DFT results

The reaction O-H* + MoO2Cl2 → O-MoO2Cl* + HCl at a full inhibitor layer of (dimethylamino)dimethyl(3,3,3-trifluoropropyl)silane (bound by SiMe2(C2H4CF3)(NMe2) + H* → SiC5H10F3* + C2H7N; 2.1 per nm²) on a-SiO₂ (4.1 OH/nm²) (1.45 nm² cell) was studied in ωB97M-V//r2SCAN+rVV10 (remark: not checked against measurements; an unconfirmed saddle; one patch of a glass that a learned potential made; the slab has a lower form), where its ΔETS (vs. separated reactants) equals 0.30 eV and its Ea from the adsorbed state equals 0.84 eV. Within rev-vdW-DF2//r2SCAN+rVV10, the reaction Ru(dmbd)(CO)2* + H2 → RuH(dmbd)(CO)2* + H* (with that H on an atom that held the fragment) on amorphous MoO3 with 4.1 OH per nm² (a model of molybdenum's native oxide), carrying the product of Ru(dmbd)(CO)3 → Ru(dmbd)(CO)2* + CO (1.46 nm² cell) (remark: not checked against measurements; from a constrained structure, not a true saddle; its electronic state is in doubt; one patch of a glass that a learned potential made; the adsorbed and transition states count from slightly different forms of the surface; the precursor's own reaction is doubtful; the reference surface relaxed to a lower form) is found to have an Ea from the adsorbed state of 0.55 eV.